Simulation summary

| Crystal | Symmetry | Case | Theory | Remark | Result |
|---|---|---|---|---|---|
| ordered Ba₀.₅Sr₀.₅F | R3̄m | (112̄0) facet, 6.6 Å thick film | HSE06 | - | computed band gap 0.00 eV |
| PdNiGe | P6̄2m | - | MACE-MPA-0 (machine-learned potential) | - | volume 13.8 Å³/atom |
| Rh₅ZrSc₄ | P4/mmm | (1 1 0) facet, 6.8 Å thick film | HSE06 | doubtful: it includes the strain energy of another functional's geometry | surface energy 1.75 J/m2 |
| Hf₂Si (dihafnium silicide) | I4/mcm | Ga atom occupying a Hf lattice site, 1 out of 16 | r2SCAN | - | density of states within about 0.4 eV of the Fermi level 0.464 states/eV per atom |
| In₂ZnLa₃ | P3̄m1 | (101̄0) facet, 14.1 Å thick film | HSE06 | - | density of states within about 0.2 eV of the Fermi level 0.686 states/eV per atom |
| Au₂Pd₆Zr | C2/m | - | HISS | - | density of states within about 0.2 eV of the Fermi level 0.232 states/eV per atom |
| ordered Sn₀.₁₈₇₅Ge₀.₇₅Si₀.₀₆₂₅ | P3m1 | Al atom occupying a Sn lattice site (site 2 of 3), 1 out of 9 | r2SCAN | doubtful | net spin moment of the cell 0.321 μB; largest spin moment on one atom 0.029 μB |
| Ga₂Pt₂CaBa | P3̄m1 | (112̄0) facet, 8.8 Å thick film | HSE06 | - | density of states within about 0.2 eV of the Fermi level 0.457 states/eV per atom |
| IrFeTi₂ | Fm3̄m | Ru atom occupying a Fe lattice site, 1 out of 8 | r2SCAN | doubtful: it includes the strain energy of another functional's geometry | substitution energy -1.06 eV |
| Pd2InO4 | C2/c | Ga substituting for In, 1 in 4 | PBEsol | - | substitution energy 0.07 eV |
| SiBiTe₃ | - | 2D form | r2SCAN | - | lattice constant a 7.333 Å; height between the outermost atoms 3.974 Å |
| HfVO4 | C2/m | - | HSE06 | - | lattice constant a 12.68 Å; lattice constant b 3.859 Å; lattice constant c 6.641 Å; density 6.276 g/cm³; mean distance to the nearest neighbour 1.876 Å; β of the conventional cell 107.2 ° |
| TaZrHfSi₆ | P2 | W atom occupying a Ta lattice site, 1 out of 4 | PBEsol | - | density of states within about 0.4 eV of the Fermi level 0.268 states/eV per atom |
| CuAg₃Au₁₂ | P4/mmm | neutral Au vacancy (site 3 of 5), 32 atoms per supercell, pure elements as reference | MACE-MPA-0 (machine-learned potential) | - | defect formation energy 0.60 eV |
| ZnPd₇As₂Te₂ | I4/mmm | - | r2SCAN | - | lattice constant a 3.932 Å; lattice constant c 29.18 Å |
| PdMg₂H₄ | I4/mmm | - | HSE06 | - | computed band gap 0.00 eV |